According to PBEsol on HSE06 bands with spin–orbit coupling, hole-type charge carriers in AlGaSb2 (P-4m2, No. 115) has a high-energy cut-off of the phonon spectrum of 41 meV.
According to DFT-r2SCAN, NiLuGe2 (Cmcm, No. 63) has a high-energy cut-off of the phonon spectrum of 38 meV.
According to DFT-r2SCAN, LaCuSb2 (P4/nmm) has a high-energy cut-off of the phonon spectrum of 21 meV.
According to DFT-r2SCAN, Nb2Ge (I4/mcm, No. 140) has a high-energy cut-off of the phonon spectrum of 37 meV.
According to DFT-r2SCAN, Mg2TiRh5B2 (P4/mbm) has a high-energy cut-off of the phonon spectrum of 79 meV.
According to PBEsol with spin–orbit coupling, In2Yb (P63/mmc, No. 194) has a high-energy cut-off of the phonon spectrum of 21 meV.
According to DFT-r2SCAN, Cu3Au-type Cu3Pt has a high-energy cut-off of the phonon spectrum of 31 meV.
According to PBEsol with spin–orbit coupling, InPdPt2 (P4/mmm, No. 123) has a high-energy cut-off of the phonon spectrum of 25 meV.
At the DFT-r2SCAN level, AlCu3 (P63/mmc, No. 194) shows a high-energy cut-off of the phonon spectrum of 39 meV.
At the DFT-r2SCAN level, YPtSn (P-62m) shows a high-energy cut-off of the phonon spectrum of 24 meV.
According to DFT-r2SCAN, Ni2HfGa (Fm-3m) has a high-energy cut-off of the phonon spectrum of 26 meV.
At the DFT-r2SCAN level, ZrHfC2 (R-3m, No. 166) shows a high-energy cut-off of the phonon spectrum of 86 meV.